According to r2SCAN, the Fe-Pt compound Fe5Pt3 (Cmmm, no. 65) has a DOS at E_F of 0.55 per eV per atom.

At the r2SCAN level, the Hf-Co-Cu-Al compound Hf2Co3CuAl2 (P3m1, no. 156) shows a DOS at E_F of 0.53 per eV per atom.

According to r2SCAN+U, Co3W(PO4)6 (P1) has a DOS at E_F of 0.18 per eV per atom.

At the r2SCAN level, RbNiMnS3 (P21/m) shows a DOS at E_F of 0.21 per eV per atom.

According to r2SCAN, the Y-Pt compound Y8Pt (P-62m, no. 189) has a DOS at E_F of 0.95 per eV per atom.

At the r2SCAN level, Sr2CaPt7Al2 (R-3m) shows a DOS at E_F of 0.36 per eV per atom.

According to r2SCAN, ScTiPd4 (Cmcm) has a DOS at E_F of 0.54 per eV per atom.

At the r2SCAN+U level, NiRhCm2O6 (P21/c) shows a DOS at E_F of 0.46 per eV per atom.

At the r2SCAN level, the yttrium silver phosphide YAgP2 (P4/nmm, no. 129) shows a DOS at E_F of 0.21 per eV per atom.

At the r2SCAN level, the Hf-Zn-In compound Hf2Zn3In (Fmmm, no. 69) shows a DOS at E_F of 0.41 per eV per atom.

At the r2SCAN level, the cobalt iron titanium sulfide CoFeTi4S8 (P-1, no. 2) shows a DOS at E_F of 0.40 per eV per atom.

According to r2SCAN, the Cr-Co-Rh compound CrCo2Rh9 (P4/mmm, no. 123) has a DOS at E_F of 0.89 per eV per atom.

According to r2SCAN+rVV10, Nb3MoTe8 (Pm) has a DOS at E_F of 0.23 per eV per atom.

According to r2SCAN, the Mg-Zr-Pt compound Mg2ZrPt5 (I4/mmm, no. 139) has a DOS at E_F of 0.33 per eV per atom.

According to r2SCAN, ScCr2HfS6 (R3) has a DOS at E_F of 0.34 per eV per atom.

At the r2SCAN level, the hafnium titanium germanide HfTiGe (P-62m, no. 189) shows a DOS at E_F of 0.45 per eV per atom.

At the r2SCAN level, La3CoCu2 (Pnma) shows a DOS at E_F of 0.87 per eV per atom.

At the r2SCAN level, ilmenite BiAgO3 shows a DOS at E_F of 0.15 per eV per atom.

At the r2SCAN level, L10 CoNi (P4/mmm) shows a DOS at E_F of 0.62 per eV per atom.

According to r2SCAN, Ti4Fe3Co2 (P-3m1) has a DOS at E_F of 0.41 per eV per atom.

At the r2SCAN level, the Na-Zn compound NaZn13 (Fm-3c, no. 226) shows a DOS at E_F of 0.11 per eV per atom.

At the r2SCAN level, the La-Ag-In compound La6AgIn (I4/mmm, no. 139) shows a DOS at E_F of 0.99 per eV per atom.

According to r2SCAN, YNi6Ge4 (P-6m2) has a DOS at E_F of 0.57 per eV per atom.

At the r2SCAN level, the hafnium boride Hf5B6 (Cmmm, no. 65) shows a DOS at E_F of 0.31 per eV per atom.

According to r2SCAN, LaY2Ru (Pnma) has a DOS at E_F of 0.92 per eV per atom.

At the r2SCAN level, the Er-Pd-Al compound ErPdAl (P-62m, no. 189) shows a DOS at E_F of 0.63 per eV per atom.

According to r2SCAN, the Au-Zn compound Au5Zn3 (Cmmm, no. 65) has a DOS at E_F of 0.25 per eV per atom.

At the r2SCAN level, the Sr-Au-Al compound SrAuAl3 (I4mm, no. 107) shows a DOS at E_F of 0.35 per eV per atom.

At the r2SCAN level, the calcium palladium gallium germanide CaPdGaGe2 (I-4m2, no. 119) shows a DOS at E_F of 0.26 per eV per atom.

At the r2SCAN level, NiBi2 (C2/m) shows a DOS at E_F of 0.46 per eV per atom.

According to r2SCAN, the cerium iron silicide CeFe2Si2 (I4/mmm, no. 139) has a DOS at E_F of 0.53 per eV per atom.

According to r2SCAN, the nickel aluminum germanide Ni5Al2Ge (I4/mmm, no. 139) has a DOS at E_F of 0.49 per eV per atom.